DFT results

GGA-PBEsol predicts that Li<sub>2</sub>SrPbAs<sub>2</sub> (No. 164) has a hole mass (harmonic mean over directions) of 0.194 m_e, a shear modulus (Hill average) of 31.05 GPa, a Young's modulus (Hill average) of 75.89 GPa, an elastic constant C11 of 94.28 GPa and an elastic constant C12 of 18.45 GPa.

GGA-PBEsol gives CdZn<sub>6</sub>S<sub>7</sub> (No. 160) a hole mass (harmonic mean over directions) of 0.555 m_e, a shear modulus (Hill average) of 30.92 GPa, a Young's modulus (Hill average) of 81.59 GPa, an elastic constant C11 of 123.1 GPa and an elastic constant C12 of 52.87 GPa.

r²SCAN predicts that B<sub>4</sub>NP<sub>2</sub>As (No. 6) has a hole mass (harmonic mean over directions) of 0.306 m_e.

N12 predicts that MgAs2O6 (C2/m) has a hole mass (harmonic mean over directions) of 3.046 m_e.

GGA-PBEsol predicts that Mg2PbSe4 (I-42m) has a hole mass (harmonic mean over directions) of 0.341 m_e, a shear modulus (Hill average) of 10.56 GPa, a Young's modulus (Hill average) of 27.14 GPa, an elastic constant C11 of 25.47 GPa and an elastic constant C12 of 13.75 GPa.

GGA-PBEsol gives KLiTe (No. 129) (remark: doubtful) a hole mass (harmonic mean over directions) of 0.611 m_e.

r²SCAN predicts that Pb<sub>2</sub>HgSeTe<sub>2</sub> (No. 1) (remark: doubtful) has a hole mass (harmonic mean over directions) of 0.351 m_e.

SOGGA gives Sc2InBN4 (Pm) a hole mass (harmonic mean over directions) of 0.716 m_e.

r2SCAN+D3(BJ) predicts that Ba<sub>2</sub>Ga<sub>2</sub>TaNbO<sub>10</sub> (No. 2) has a hole mass (harmonic mean over directions) of 2.470 m_e.

DFT-LDA predicts that MgZn<sub>5</sub>S<sub>4</sub>Se<sub>2</sub> (No. 156) has a hole mass (harmonic mean over directions) of 0.384 m_e.

rVV10 predicts that ordered Si<sub>0.75</sub>Ge<sub>0.25</sub>Cl<sub>2</sub> (No. 6) has a hole mass (harmonic mean over directions) of 0.699 m_e, a shear modulus (Hill average) of 7.45 GPa, a Young's modulus (Hill average) of 18.77 GPa, a highest zone-centre vibration of the computed cell of 575.8 cm⁻¹, an energy of mixing from SiCl2 and GeCl2 in the Pnma structure of 3.239 meV/atom and a Poisson's ratio (Hill average) of 0.259.

v2-sregTM predicts that ordered Hf<sub>0.25</sub>Zr<sub>0.75</sub>F<sub>2</sub> (No. 160) has a hole mass (harmonic mean over directions) of 1.008 m_e.

AK13 gives Cs2TlCl3 (Immm) (remark: doubtful) a hole mass (harmonic mean over directions) of 2.052 m_e.

LMBJ predicts that Ba<sub>2</sub>PdSe (No. 166) (remark: doubtful) has a hole mass (harmonic mean over directions) of 0.518 m_e.

LAK predicts that Rb<sub>3</sub>VO<sub>4</sub> (No. 215) (remark: doubtful) has a hole mass (harmonic mean over directions) of 2.543 m_e.

HSE predicts that K<sub>3</sub>Sc<sub>3</sub>TeSe<sub>5</sub> (No. 8) has a hole mass (harmonic mean over directions) of 0.388 m_e, a shear modulus (Hill average) of 25.87 GPa, a Young's modulus (Hill average) of 64.02 GPa, a highest zone-centre vibration of the computed cell of 278.9 cm⁻¹, an energy of mixing from KScSe2 and KScTe2 in the R-3m structure of 10.79 meV/atom and a Poisson's ratio (Hill average) of 0.238.

r2SCAN-L predicts that Ba<sub>6</sub>S<sub>5</sub>Te (No. 12) has a hole mass (harmonic mean over directions) of 0.789 m_e.

MS1 gives LiHfRhGe (No. 216) (remark: doubtful) a hole mass (harmonic mean over directions) of 0.827 m_e.

HSE gives CsRb2AuC4N4 (Cc) (remark: doubtful) a hole mass (harmonic mean over directions) of 8.404 m_e.

r2SCAN+D3(BJ)-ATM predicts that Hf<sub>2</sub>Pt<sub>2</sub>GeSn (No. 160) has a hole mass (harmonic mean over directions) of 0.352 m_e.

r2SCAN+D3(BJ) predicts that Cu<sub>2</sub>Bi<sub>2</sub>O<sub>2</sub>SSe (No. 99) has a hole mass (harmonic mean over directions) of 0.647 m_e.

DFT-LDA gives Sr2CdC3N6 (C2/m) a hole mass (harmonic mean over directions) of 1.123 m_e and an energy of mixing from CdCN2 and SrCN2 in the R-3m structure of 9.247 meV/atom.

DFT-LDA gives RbBe<sub>2</sub>F<sub>5</sub> (No. 5) (remark: doubtful) a hole mass (harmonic mean over directions) of 4.734 m_e.

r2SCAN+D4 predicts that H<sub>2</sub>InIBr<sub>4</sub> (No. 1) (remark: doubtful) has a hole mass (harmonic mean over directions) of 1.895 m_e.

GGA-PBEsol predicts that Rb<sub>2</sub>K<sub>3</sub>AgO<sub>2</sub>Te (No. 25) (remark: doubtful) has a hole mass (harmonic mean over directions) of 1.879 m_e.

GGA-PBEsol predicts that Cu<sub>3</sub>TaS<sub>3</sub>Se (No. 160) has a hole mass (harmonic mean over directions) of 0.684 m_e, a shear modulus (Hill average) of 27.50 GPa, a Young's modulus (Hill average) of 68.33 GPa, an elastic constant C11 of 77.05 GPa and an elastic constant C12 of 22.57 GPa.

r²SCAN predicts that BaCa<sub>8</sub>AsP<sub>5</sub> (No. 1) has a hole mass (harmonic mean over directions) of 0.741 m_e, a shear modulus (Hill average) of 22.38 GPa, a Young's modulus (Hill average) of 57.10 GPa, a highest zone-centre vibration of the computed cell of 284.9 cm⁻¹, an energy of mixing from BaCa8As6 and BaCa8P6 in the R-3 structure of 0.984 meV/atom and a Poisson's ratio (Hill average) of 0.276.

SG4 predicts that AgAlSSe (No. 24) (remark: doubtful) has a hole mass (harmonic mean over directions) of 0.980 m_e.

r2SCAN-L gives BeCu<sub>2</sub>SnSe<sub>4</sub> (No. 82) a hole mass (harmonic mean over directions) of 0.314 m_e.

r2SCAN+D3(BJ)-ATM predicts that Sc<sub>3</sub>BiSe<sub>4</sub>Cl<sub>4</sub> (No. 8) has a hole mass (harmonic mean over directions) of 2.206 m_e and an energy of mixing from BiSeCl and ScSeCl in the P63mc structure of 0.497 meV/atom.

DFT-LDA predicts that AgAlSiS<sub>4</sub> (No. 82) has a hole mass (harmonic mean over directions) of 1.244 m_e.

GGA-PBEsol gives BNbO4 (F-43m) (remark: doubtful) a hole mass (harmonic mean over directions) of 2.059 m_e.